First-principles data

- SnGaAu4Sb2 in I4/mmm, no. 139: r²SCAN volume per atom 22 Å3/atom
- MgAgAu2 in I4/mmm: r²SCAN volume per atom 17 Å3/atom
- Pt8GeSi2 in C2/m, no. 12: r²SCAN volume per atom 16 Å3/atom
- Hg3YCs2F12 in R-3m, no. 166: r²SCAN volume per atom 22 Å3/atom
- Ru5Sc2GeSi2 in P4/mbm, no. 127: r²SCAN volume per atom 15 Å3/atom
- Ga4Zn3CuY2 in P-4m2, no. 115: r²SCAN volume per atom 18 Å3/atom
- Al2Pt3 in P-3m1, no. 164: r²SCAN volume per atom 16 Å3/atom
- GaIrRuHf in F-43m, no. 216: r²SCAN volume per atom 15 Å3/atom
- NiCu3 in P2/m: r²SCAN volume per atom 11 Å3/atom
- ZnZr5 in P4/mmm, no. 123: r²SCAN volume per atom 22 Å3/atom
- AlZn3Ba2 in Cm, no. 8: r²SCAN volume per atom 27 Å3/atom
- CuYGe2 in P21/m, no. 11: r²SCAN volume per atom 18 Å3/atom